MnSnNi<sub>6</sub> (P4/mmm, tetragonal) (superlattice with 2/2 periodicity) was studied in PBEsol, where its crystal density equals 9.396 g/cm^3, its average nearest-neighbor distance ⟨d<sub>NN</sub>⟩ equals 2.497 angstrom, its unit-cell parameter a equals 3.613 angstrom, its unit-cell parameter c equals 14.24 angstrom, its average distance between Mn and its 12 nearest neighbours equals 2.498 angstrom and its average distance between Sn and its 12 nearest neighbours equals 2.588 angstrom. Within r2SCAN, YLuGe<sub>2</sub> (Pbcm, orthorhombic) (superlattice with 2/2 periodicity) is found to have a crystal density of 7.773 g/cm^3, an average nearest-neighbor distance ⟨d<sub>NN</sub>⟩ of 2.795 angstrom, a unit-cell parameter a of 8.414 angstrom, a unit cell dimension b of 10.60 angstrom, a unit-cell parameter c of 3.921 angstrom and an average distance between Y and its 7 nearest neighbours of 3.026 angstrom. Within r2SCAN, Ca<sub>4</sub>Mg<sub>3</sub>Cd (Im-3m, cubic) is found to have a crystal density of 2.367 g/cm^3, an average nearest-neighbor distance ⟨d<sub>NN</sub>⟩ of 3.402 angstrom, a unit-cell parameter a of 7.856 angstrom and an average distance between Ca and its 8 nearest neighbours of 3.402 angstrom. TaMoRhCu<sub>5</sub> (Cm, monoclinic) (superlattice with 2/2 periodicity) was studied in r2SCAN, where its crystal density equals 10.98 g/cm^3, its average nearest-neighbor distance ⟨d<sub>NN</sub>⟩ equals 2.550 angstrom, its unit-cell parameter a equals 9.192 angstrom, its unit cell dimension b equals 5.371 angstrom, its unit-cell parameter c equals 8.545 angstrom and its angle β between the conventional lattice vectors a and c equals 90.06 deg. AgC2N3 (Cmcm) was studied in HSE06+D3, where its crystal density equals 3.116 g/cm^3, its average nearest-neighbor distance ⟨d<sub>NN</sub>⟩ equals 1.329 angstrom, its unit-cell parameter c equals 16.13 angstrom and its average distance between Ag and its 2 nearest neighbours equals 2.038 angstrom. Within r2SCAN+D3(BJ), Ac2H2ClFI2 (R3m) (2 + 2 superlattice) is found to have a crystal density of 6.170 g/cm^3, an average nearest-neighbor distance ⟨d<sub>NN</sub>⟩ of 2.765 angstrom, a unit-cell parameter a of 4.265 angstrom, a unit-cell parameter c of 78.34 angstrom, an average distance between Cl and its 6 nearest neighbours of 2.998 angstrom and an average distance between F and its 6 nearest neighbours of 2.634 angstrom. Within HSE06, LaYAl<sub>2</sub>O<sub>6</sub> (P4/mmm, tetragonal) (superlattice with 2/2 periodicity) is found to have a crystal density of 6.060 g/cm^3, an average nearest-neighbor distance ⟨d<sub>NN</sub>⟩ of 2.008 angstrom, a unit-cell parameter a of 3.726 angstrom, a unit-cell parameter c of 14.91 angstrom, an average distance between La and its 12 nearest neighbours of 2.658 angstrom and an average distance between Y and its 12 nearest neighbours of 2.613 angstrom. Within r2SCAN, Ba₂HFI₂ (P2₁/m) (SL with (m, n) = (2, 2)) is found to have a crystal density of 5.203 g/cm^3, an average nearest-neighbor distance ⟨d<sub>NN</sub>⟩ of 2.986 angstrom, a unit-cell parameter a of 7.896 angstrom, a unit cell dimension b of 4.706 angstrom, a unit-cell parameter c of 9.422 angstrom and an angle β between the conventional lattice vectors a and c of 90.03 deg.